Within r2SCAN, c-BN (110) with an YAs overlayer is found to have an interfacial energy of 2.93 J m-2. Within r2SCAN, TaB on 6H-SiC(0001) is found to have an interfacial energy of 2.50 J m-2. SiGe (001) with a ScB2 overlayer was studied in r2SCAN, where its interfacial energy equals 1.29 J m-2. GaAs (110) with a Bi overlayer was studied in r2SCAN, where its interfacial energy equals 0.63 J m-2. ZnO (000-1) with a VZn3 overlayer was studied in r2SCAN, where its interfacial energy equals 0.99 J m-2. IrSi on GaN(000-1) was studied in r2SCAN, where its interfacial energy equals 0.93 J m-2. 6H-SiC (000-1) with a MoAl5 overlayer was studied in r2SCAN, where its interfacial energy equals 1.73 J m-2. Si (111) with a Ni2Si overlayer, with Ir segregated at the interface was studied in r2SCAN, where its interfacial energy equals 0.17 J m-2.